Simulation summary

Within DFT (r2SCAN), In3Ga2PSb4 in R3m is found to have a unit cell dimension a of 4.432 Å and a c-axis lattice parameter of 54.53 Å.
Te substituting for Cu in infinite-layer SrCuO2 in P4/mmm (1 in 8) was studied in DFT (r2SCAN), where its unit cell dimension a equals 3.964 Å, its c-axis lattice parameter equals 3.453 Å, its average bond length at the dopant site (4 nearest neighbors) equals 2.029 Å and its volumetric strain based on volume per atom equals 3.132 %.
Within DFT (r2SCAN), a Cd dopant on a Mn site in TiMoMn4 in F-43m (substituted fraction x = 1/16) is found to have a unit cell dimension a of 6.719 Å, an average bond length at the dopant site (6 nearest neighbors) of 2.528 Å and a volumetric strain based on volume per atom of 3.214 %.
CsRbY2Se4 in P-6m2 was studied in hybrid DFT (HSE06), where its unit cell dimension a equals 4.231 Å, its c-axis lattice parameter equals 16.29 Å, its mass per unit volume equals 4.681 g/cm³, its avg. NN distance rNN equals 3.048 Å and its shortest interatomic contact equals 2.894 Å.
Within DFT (PBEsol), a Li dopant on a Ni site in Pd5Ni2 in I4/mmm (substituted fraction x = 1/10) is found to have a unit cell dimension a of 2.699 Å, a c-axis lattice parameter of 25.82 Å, an average bond length at the dopant site (12 nearest neighbors) of 2.569 Å and a volumetric strain based on volume per atom of 0.044 %.
Zr substituting for Hf in HfNi2Cu in I4/mmm (1 in 8) was studied in DFT (r2SCAN), where its unit cell dimension a equals 3.790 Å, its c-axis lattice parameter equals 7.277 Å, its average bond length at the dopant site (12 nearest neighbors) equals 2.654 Å and its volumetric strain based on volume per atom equals 0.237 %.
B3 MgS was studied in DFT (r2SCAN), where its unit cell dimension a equals 5.662 Å. In experiments on it, a = 5.62 Å (zincblende).
A Sn dopant on a Te site in chalcopyrite CuAlTe2 (substituted fraction x = 1/16) was studied in DFT (r2SCAN), where its unit cell dimension a equals 6.027 Å, its c-axis lattice parameter equals 12.09 Å, its average bond length at the dopant site (4 nearest neighbors) equals 2.634 Å and its volumetric strain based on volume per atom equals 0.150 %.
Within DFT (r2SCAN), a Cd dopant on an In site in weberite-type MgAg2InF7 (substituted fraction x = 1/4) is found to have a unit cell dimension a of 7.466 Å, a cell parameter along the b axis of 10.64 Å, a c-axis lattice parameter of 7.698 Å, an average bond length at the dopant site (6 nearest neighbors) of 2.236 Å and a volumetric strain based on volume per atom of -0.827 %.
NaCl-type NpP was studied in DFT (PBEsol), where its unit cell dimension a equals 5.521 Å. Measurements on it find a = 5.615 Å (NaCl type).
Within DFT (r2SCAN), Ga substituting for Cu (site 2 of 2) in Cu3SbSe4 in I-42m (1 in 12) is found to have a unit cell dimension a of 5.702 Å, a c-axis lattice parameter of 11.36 Å, an average bond length at the dopant site (4 nearest neighbors) of 2.453 Å and a volumetric strain based on volume per atom of 1.992 %.
Pb substituting for Al in WAlO4 in C2/m (1 in 6) was studied in hybrid DFT (HSE06), where its unit cell dimension a equals 9.242 Å, its cell parameter along the b axis equals 5.922 Å, its c-axis lattice parameter equals 4.607 Å, its average bond length at the dopant site (6 nearest neighbors) equals 2.311 Å and its volumetric strain based on volume per atom equals 6.641 %.
Within r²SCAN+D3(BJ), a Sb dopant on a Se site (site 2 of 2) in ZrSe2 in P63/mmc (substituted fraction x = 1/24) is found to have a unit cell dimension a of 3.767 Å, a c-axis lattice parameter of 24.88 Å, an average bond length at the dopant site (3 nearest neighbors) of 2.851 Å and a volumetric strain based on volume per atom of 0.727 %.
Ca2YGa6 in P6/mmm was studied in DFT (PBEsol) (remark: doubtful), where its unit cell dimension a equals 7.531 Å, its c-axis lattice parameter equals 3.800 Å and its shortest interatomic contact equals 2.499 Å.
A Br dopant on a Te site (site 2 of 2) in La4AsTe3 in Cmmm (substituted fraction x = 1/12) was studied in DFT (r2SCAN), where its unit cell dimension a equals 9.136 Å, its cell parameter along the b axis equals 12.81 Å, its c-axis lattice parameter equals 4.495 Å, its average bond length at the dopant site (6 nearest neighbors) equals 3.199 Å and its volumetric strain based on volume per atom equals -0.903 %.
Within DFT (r2SCAN), a Si dopant on a C site in Ti4NbC4 in I4/m (substituted fraction x = 1/16) is found to have a unit cell dimension a of 6.994 Å, a c-axis lattice parameter of 4.352 Å, an average bond length at the dopant site (6 nearest neighbors) of 2.351 Å and a volumetric strain based on volume per atom of 2.933 %.
Y substituting for La (12-fold site) in La5Cu2Bi in I4/mcm (1 in 20) was studied in DFT (r2SCAN), where its unit cell dimension a equals 8.414 Å, its c-axis lattice parameter equals 13.51 Å, its average bond length at the dopant site (12 nearest neighbors) equals 3.527 Å and its volumetric strain based on volume per atom equals -0.527 %.
Zn substituting for Mg (site 5 of 5) in Mg5In in C2 (1 in 50) was studied in DFT (r2SCAN), where its unit cell dimension a equals 3.231 Å, its cell parameter along the b axis equals 16.34 Å, its c-axis lattice parameter equals 5.099 Å, its average bond length at the dopant site (12 nearest neighbors) equals 3.120 Å and its volumetric strain based on volume per atom equals -0.654 %.
WMoSn in I4/mmm was studied in DFT (r2SCAN), where its unit cell dimension a equals 3.196 Å and its c-axis lattice parameter equals 21.98 Å.
An In dopant on an Al site in Pu3Al in P4mm (substituted fraction x = 1/8) was studied in DFT (PBEsol), where its unit cell dimension a equals 4.560 Å, its c-axis lattice parameter equals 3.819 Å, its average bond length at the dopant site (14 nearest neighbors) equals 3.238 Å and its volumetric strain based on volume per atom equals 1.693 %.
A Re dopant on a Cu site in CuBC4N4 in P-43m (substituted fraction x = 1/4) was studied in DFT (r2SCAN), where its unit cell dimension a equals 5.393 Å, its average bond length at the dopant site (4 nearest neighbors) equals 1.935 Å and its volumetric strain based on volume per atom equals 0.428 %.
Within DFT (r2SCAN), BaB2SnO6 in R-3 is found to have a unit cell dimension a of 5.047 Å and a c-axis lattice parameter of 17.58 Å.
Within hybrid DFT (HSE06), HfGeSi2O8 in Immm is found to have a unit cell dimension a of 5.749 Å, a cell parameter along the b axis of 6.144 Å and a c-axis lattice parameter of 6.352 Å.
EuCu2Ge2 in Fmmm was studied in DFT (PBEsol), where its unit cell dimension a equals 5.810 Å, its cell parameter along the b axis equals 5.814 Å, its c-axis lattice parameter equals 10.11 Å, its mass per unit volume equals 8.251 g/cm³, its avg. NN distance rNN equals 2.571 Å and its Cu–neighbour distance averaged over the 4 closest atoms equals 2.423 Å.